transition-state theory on optB88-vdW//r²SCAN+rVV10 gives 1,2-ethanedithiol adsorbed on a-Al2O3 with an OH site density of 7.2 sites/nm² (1.11 nm² slab cell, gas phase at 10 Pa) (remark: not checked against measurements; one patch of a glass that a learned potential made; the slab has a lower form) a log10 θ_mol,eq (fractional, non-reactive) at 250 °C of -4.0.
ωB97M-V/SMD//B3LYP-D4 gives the first transition state in the aqueous cleavage of the Si-N bond of SiF-NH at a corner of the cage Si4(NH)6, whose other corners bear H (a cluster model of silicon nitride) by HF with H3O⁺ (3 further explicit waters, etchant at 1 mol/L, its parts already together, associative path; at this point: Si-F forms and 2 H transfers) a Wiberg bond index of the Si–N bond to the leaving group of 0.56, an IAO-derived charge of the silicon center of 1.84 e, a leaving-nitrogen IAO charge of -0.97 e and a Wiberg bond index (WBI) for the incipient Si–F bond of 0.15.
rev-vdW-DF2 gives the elementary step SiIN(CH3)2* + * → N(CH3)2* + SiI* on tetragonal MoSi2(112) with Si termination (remark: this method missed its lab check) a transition-state energy relative to the adsorbed reactant of 0.14 eV.
ωB97M-V//ωB97X-D3(BJ) predicts that H atom elimination from YHCl2 upon gas-phase electron capture to leave the YCl2⁻ anion (remark: not checked against measurements) has a reaction threshold energy from thermochemistry at 0 K of 1.49 eV.
DFT-HSE06 predicts that BaSi2 in P6/mmm, no. 191 (at the r2SCAN equilibrium geometry) (remark: the lattice has imaginary phonons at 295 K in one or more functionals) has an a-axis ρ₀λ figure of merit in the constant-mean-free-path approximation of 9.72 ×10⁻¹⁶ Ω m², a resistivity–mean free path product for transport along c, constant-λ approximation of 33.6 ×10⁻¹⁶ Ω m² and a resistivity × mean free path (constant MFP, based on direction-averaged conductivity) of 12.7 ×10⁻¹⁶ Ω m².
DFT-r2SCAN predicts that an H atom (of a hydroxyl; nearest O at 0.973 and 2.15 Å; its O has Zn at 1.98 Å (which has 5 O), In at 2.23 Å (5 O), In at 2.38 Å (6 O)) at interstitial H (charge -1; as a hydroxyl; nearest metals Zn at 2.4 Å, In at 2.6 Å, In at 2.6 Å, In at 3.0 Å and In at 3.0 Å) in amorphous In-Ga-Zn oxide (In:Ga:Zn = 4:2:3) (remark: such values missed their lab check, which had only other elements; a learned potential made the glass; it may ionize in a larger cell; metals trap two of the electrons, and in HSE06 such forms are almost never as stable as charge +1; includes a lasting rearrangement of the glass) has a ²H quadrupole coupling C_Q (eQV_zz/h) of 0.278 MHz and an electric field gradient asymmetry parameter of 0.07.
r²SCAN on r²SCAN+rVV10 geometries predicts that a C atom (bonded to 3 H and Si; one of 3 alike) of intact adsorbed SiMe3(OMe) on clean TiN(100) slab (surface coverage 0.86 nm⁻²) has a ground-state Bader charge of C of -0.71 e and an initial-state C 1s CLS range over like atoms (max − min) of 0.07 eV.
transition-state theory on ωB97M-V//r²SCAN+rVV10 with a CCSD(T) cluster correction gives the etch step (*O)2Si(OH)2 + HCl(g) → (*O)SiCl(OH)2 + *OH (HCl breaking the Si-O back bond) on amorphous SiO2 with a surface OH concentration of 4.1 × 10¹⁴ cm⁻² (1.45 nm² cell, Si site starting with 1.60, 1.63, 1.64 and 1.64 Å bonds to O) (remark: r2SCAN+rVV10 missed its lab check on barriers; one patch of a glass that a learned potential made; one site of one small amorphous model; the surface is metastable, as it has a lower form) a log10 of the rate per empty site in s⁻¹ for gas-phase reactant at 1 Torr crossing the barrier at 25 °C of -21.1, a log10 of the rate per empty site in s⁻¹ for gas-phase reactant at 1 Torr crossing the barrier at 250 °C of -11.0, a log10 of the rate per empty site in s⁻¹ for gas-phase reactant at 1 Torr crossing the barrier at 600 °C of -5.6, a base-10 logarithm of the forward rate constant in s⁻¹ at 25 °C, with the adsorbed state as the initial state of -16.2, a base-10 logarithm of the forward rate constant in s⁻¹ at 250 °C, with the adsorbed state as the initial state of -4.3 and a base-10 logarithm of the forward rate constant in s⁻¹ at 600 °C, with the adsorbed state as the initial state of 2.0.
ωB97M-V//r²SCAN+rVV10 predicts that the reaction Zr(hfac)2* + 2 F* → Zr vacancy + ZrF2(hfac)2(g) at a top Zr atom (originally bonded to 6 F) on beta-ZrF4 (100) (1.54 nm² surface cell) (remark: not checked against measurements; crowded by its periodic images) has an energy cost of releasing the etch product from the surface into the gas phase of 3.61 eV.
DFT-r2SCAN predicts that the B_Si–P_Si complex in sinoite (Si2N2O) (charge 0, atom: P with 1 O at 1.48 Å and 3 N at 1.68 Å, part of the defect) has a ground-state Bader charge of P of 3.52 e.
transition-state theory on CCSD(T)//PBE0-D3(BJ) predicts that the gas-phase reaction RuCp(allyl)(CO) + NH3 → Ru(allyl)(NH2)(CO) + CpH (remark: not checked against measurements; the saddle lies below the separated products; the barrier from the reactants' complex may be much higher) has a lg(k′/s⁻¹) at 200 °C and 100 Pa coreactant partial pressure, pseudo-first-order of -18.8, a lg(k′/s⁻¹) at 300 °C and 100 Pa coreactant partial pressure, pseudo-first-order of -15.1 and a lg(k′/s⁻¹) at 400 °C and 100 Pa coreactant partial pressure, pseudo-first-order of -12.4.
DFT-r2SCAN predicts that NiAs-type RhBi (at the r2SCAN equilibrium geometry) (remark: the lattice has imaginary phonons at 295 K in one or more functionals) has an a-axis ρ₀λ figure of merit in the constant-mean-free-path approximation of 8.44 ×10⁻¹⁶ Ω m², a resistivity–mean free path product for transport along c, constant-λ approximation of 12.0 ×10⁻¹⁶ Ω m² and a resistivity × mean free path (constant MFP, based on direction-averaged conductivity) of 9.36 ×10⁻¹⁶ Ω m².
RPBE//r²SCAN+rVV10 predicts that the reaction H(g) → H(surface) on H adsorbed on clean W(110), coverage 7.1 nm⁻² (0.85 nm² surface cell) (remark: r2SCAN+rVV10 missed its lab check) has an average ΔE of reaction over the coverage range from zero to the present coverage of -2.89 eV.
rev-vdW-DF2 gives Ni(CH2CHCH2) on the Al/Ni-terminated (110) surface of NiAl at an initial Al(CH3) coverage of 6.4 nm⁻² (surface cell area 0.94 nm²) (remark: the layer rearranges into a higher form than its reference, and a lower one may exist) a total net Bader charge summed over the adsorbate atoms of -0.72 e, a change in work function due to adsorption of -0.01 eV and a highest unscaled harmonic adsorbate frequency ω_max of 3129 cm^-1.
r²SCAN on HSE06 geometries gives O on N's site next to a vacancy of Al in wurtzite AlN in P63mc (charge -1, spin 1/2, about C1 symmetry, nucleus: Al with 4 N at 1.87 to 1.90 Å, 1.87 Å from the atom with the most spin) a ²⁷Al CQ of 3.53 MHz and a local spin population from Voronoi analysis of -0.003 electrons.
DD-RSH-CAM gives Ag_Y in cubic Y2O3 (8a site, CN = 6 (O), d_avg = 2.28 Å) a full width at half maximum of the emission band at 300 K for electron capture at charge -1 of 0.77 eV.
vdW-DF2 gives Ru(EtCp)2 adsorbed on bare Co(0001) (coverage 0.68 per nm², intact) (remark: the same calculation in r2SCAN+rVV10 missed its lab check) an electronic adsorption energy ΔE_ads, exothermic negative of -0.66 eV.
rev-vdW-DF2 gives 1/2 Ga2Br6(s) → GaBr3(g) (P21/c phase, molecular solid, 2 formula units in each primitive cell) (remark: this method missed its lab check on differences between like compounds) a ΔE_ZPE (gas minus crystal) of -1.7 kJ mol⁻¹.
DFT-HSE06 gives LaIr3B2 in P6/mmm, no. 191 (at the r2SCAN equilibrium geometry) a Sharvin conductance per unit area through the (0001) plane of 0.400 ×10¹⁵ S/m², a Sharvin conductance per unit area through the (10-10) plane of 0.297 ×10¹⁵ S/m², a Sharvin conductance per unit area through the (11-20) plane of 0.293 ×10¹⁵ S/m² and a Sharvin conductance per unit area through the (10-11) plane of 0.377 ×10¹⁵ S/m².
ωB97M(2)//PBE0-D3(BJ) predicts that the gas-phase reaction Si(OMe)3(Me-amd) → Si(OMe)2(Me-amd) + OMe (Me-amd: N,N'-dimethylacetamidinato) (remark: not checked against measurements) has a BDE at 298 K of 462.8 kJ mol⁻¹.
binary-encounter-Bethe (BEB) theory on Hartree-Fock orbitals with an ωB97M-V threshold predicts that gaseous Al(SiH3)3 (name: tris(silyl)aluminium) (remark: not checked against measurements) has a maximum total electron-impact ionization cross section of 17.3 Å² and an electron energy at the peak of the ionisation cross section of 56 eV.
DFT-r2SCAN gives an O atom (bonded to 1 In, 2 Ga and 1 Zn; 3.40 Å from the defect) at interstitial H (charge -1; as H on metal; nearest metals Ga at 1.7 Å, Zn at 1.8 Å, Zn at 2.6 Å, In at 3.0 Å and Ga at 3.1 Å) in amorphous InGaZnO4 cooled from the melt at 270 K/ps (remark: such values missed their lab check; a learned potential made the glass; usually not the lowest form at this charge) a ¹⁷O C_Q of 0.94 MHz and an electric field gradient asymmetry parameter of 0.79.
TASK predicts that O-site C near the a-Al2O3/a-InGaZnO4 interface (z = 6.3 Å into amorphous InGaZnO4, with z = 0 at interface 2) (remark: one site in one model; shallow levels aren't counted; includes a wider rearrangement of the stack) has a charge state stable throughout the band gap of amorphous InGaZnO4 of 4 e.
LC-ωPBE-D3(BJ)/SMD//B3LYP-D4 gives the aqueous oxidation of the Si-H bond of Si(OSiH3)3-H (a cluster model of silicon's native oxide) by H2O2 with NH3 (3 extra explicit H2O, preassociated etchant at 1 mol/L, multistep oxidation) (remark: this method missed its lab check) an effective activation Gibbs energy at 25 °C (maximum rise above the lowest preceding minimum, reactants included) of 109.7 kJ mol⁻¹ and a log10 of the reaction rate per bond in 1/s from the Eyring equation at 25 °C with the preassociated etchant complex at 1 M of -6.4.
r²SCAN+rVV10//rev-vdW-DF2 gives *BF2 → *BF + *F on Mo(321) predosed with boron to 23.4 atoms nm⁻² (surface cell area 1.11 nm²) (remark: the same calculation in rev-vdW-DF2 missed its lab check on clean surfaces' barriers; the surface itself rearranges; the layer rearranges into a lower form than its reference; the layer has a lower arrangement that the search missed; the barrier may be too high, as the path starts above the reactants' lowest state) an Ea,rev (from separately adsorbed products) of 0.93 eV.
PBEsol on rescaled r²SCAN cells gives Ru80P20, amorphous phase (non-spin-polarized) (remark: not checked against measurements; a learned potential made the glass) a volumetric mass density of 10.80 g/cm^3.
DFT-r2SCAN predicts that La/F co-substituted polar orthorhombic HfO2, La at 3.12% of the cation sublattice and F at 1.56% of the anion sublattice (zero pressure, single Hf31LaO63F SQS realization, uniform (no nucleation or domain walls) switching via Pbcm with through-plane O displacement past the cations) (remark: not checked against measurements) has an energy barrier for polarization reversal of 171.3 meV per formula unit, an energy difference between the reversed and initial states at fixed dopant positions of -0.1 meV per formula unit and a ferroelectric polarization Ps along c, half of the total reversal 2P_s of 67.9 μC/cm².
rev-vdW-DF2//r²SCAN+rVV10 predicts that the reaction MoF6 → MoF5* + F* (with one of the surface's OH pulled off it and onto the Mo, so that the unit has no bond to the surface) on model native oxide of Mo: a-MoO3, 4.1 OH nm⁻² (1.46 nm² supercell) (remark: r2SCAN+rVV10 missed its lab check on barriers; from a constrained structure, not a true saddle; one patch of a glass that a learned potential made) has an ETS − EIS, with the adsorbed state as initial state (IS) of 0.23 eV and an apparent activation energy relative to the separated reactants of 0.07 eV.
r²SCAN+rVV10 gives the band of the O-H stretch of hydrogen-bonded OH bonded to two Hf (one mode per cell) at the reacting site before the step O-H* + O-HfCl3* → (O)2HfCl2* + HCl (earlier: HfCl4 binds at O-H and loses Cl as HCl) on hydroxylated monoclinic HfO2(-111) with terminal and bridging OH densities of 2.3 and 2.3 nm⁻² respectively (cell area 1.3 nm²) a bond length averaged over the stretching bonds of 1.001 Å, an axial component of the bond's Cartesian interatomic force constant of 32.8 eV/Å² and a hydrogen-bonding distance r(H···O) of 1.72 Å.
B2GP-PLYP-D3(BJ)//ωB97X-D3(BJ) predicts that the gas-phase dissociative electron attachment e⁻ + SiH3(OPh) → SiH3 + OPh⁻ (remark: not checked against measurements) has a reaction threshold energy from thermochemistry at 0 K of 1.71 eV.
rev-vdW-DF2 gives the reaction Al(CH3CH(CH2)CH3)F* → Al(CH3CH(CH2)CH3)* + F* on Al/Co-terminated CoAl(110) (remark: this method missed its lab check) a transition-state energy relative to the adsorbed reactant of 0.61 eV.
rev-vdW-DF2 predicts that substitutional vanadium at the Mo site with an adjacent H adatom in free-standing monolayer 2H-MoS2 (remark: a lower bound, as the guest's own compounds aren't counted; not checked against measurements) has a formation energy in the neutral charge state (Mo-rich, bcc V and H2 gas as the V and H reservoirs) of 0.39 eV and a formation energy in the neutral charge state (S-rich, bcc V and H2 gas as the V and H reservoirs) of -2.28 eV.